{"formula": "TaNbWSe4S2", "case": "two-dimensional (2D) nanosheet", "xc": "PBEsol", "lattice constant a [Å]": 3.329, "lattice constant b [Å]": 17.30, "height between the outermost atoms [Å]": 3.489}